Computed values

- Ga3H2P3 in R3m, two-dimensional crystal, 1-layer: r2SCAN+D3(BJ) (remark: doubtful: it includes the strain energy of another functional's geometry) heat of formation -0.3 eV atom⁻¹
- ZnHfSb2 (zinc hafnium antimonide) in R3m, neutral Cu at an interstitial site (Cu_i), 28-atom host supercell: PBE (remark: doubtful) cell spin magnetic moment 0.260 μ_B, largest single-site spin moment (m_max) 0.059 μ_B
- Ta2ZnSe5 (tantalum zinc selenide), two-dimensional crystal: PBE mean NN distance 2.496 Å, thickness between the outermost atoms 4.643 Å, unit-cell edge length a 3.565 Å, lattice constant b 15.94 Å, mean bond length at the Zn site for 4-fold coordination 2.437 Å
- ordered Hg0.4Zn0.6S0.8Se0.2 in R3m: Stillinger-Weber (force field) mean atomic volume 23 A^3/atom
- L12 FeNi3(111) slab, thickness t = 4.0 Å: PBEsol E_vac − EF 5.1 eV
- vacancy-ordered double perovskite rubidium hexabromostannate(111) slab, thickness t = 18.4 Å: PBE electron affinity 4.8 eV
- TiTaSi2 (titanium tantalum silicide) in Immm, (100) slab, thickness t = 7.1 Å: LDA (remark: doubtful: it includes the strain energy of another functional's geometry) E_surf 2.4 J m-2
- CoO2Pd delafossite(11-20) slab, thickness t = 8.6 Å: PBE DOS within ~0.2 eV of EF 0.536 states/eV per atom